DFT results

Compound  Symmetry  System  Functional  Remark  Surface energy [J/m²]
AcNaPo2  No. 166  (11-20) surface, 12.0 Å thin film  PET-MAD-S 1.6 (machine-learned potential)  -  0.6
Au2Y  No. 139  (001) surface, 4.5 Å thin film  PET-MAD-S 1.6 (machine-learned potential)  -  1.1
AlB2  P6/mmm  (10-11) surface, 18.3 Å film  DFT (PBEsol)  -  1.7
CuCaP2  No. 63  (001) surface, 12.8 Å thin film  DFT (PBEsol)  doubtful: the cells may differ in a second way, such as a distortion that only some of them made, so their differences needn't come from the stated change  0.5